First-principles data

Ni4Ta5P4 [I4/m] by r²SCAN -> density ρ 12.25 g/cm³, E_hull (compound itself excluded from the hull) -49 meV per atom, energy of cohesion 6.38 eV/atom, DOS at the Fermi level 0.35 per eV per atom